Calculated properties

## 1T-HfS2-monolayer-supported Sb4 cluster, lowest-energy non-flat-lying structure
r²SCAN+rVV10 results
shortest Sb-Sb bond length in the cluster: 2.82 Å
shortest interatomic distance to S in the surface: 3.79 Å
net Bader charge of the cluster: 0.11 e
net Hirshfeld spin moment of the cluster: 0.0 Bohr magnetons
cluster–support adhesion energy, E_adh (gas-phase cluster fixed in the adsorbed geometry as reference, positive for binding): 0.51 eV